First-principles data

compound & symmetry & functional & misfit strain for the best symmetry-preserving match to Si(111) [%] & minimum matching area on Si(111) within 2% lattice mismatch [Å²] & misfit strain ε on Si(111) (optimal simple match with symmetry preserved) [%] & lattice mismatch strain with Si(111) at the best simple match [%] \\
\hline
hexagonal Ti4Y2Ba6O17 & P63/mmc & r2SCAN meta-GGA & 12.4 & 90 & 12.4 & 12.4 \\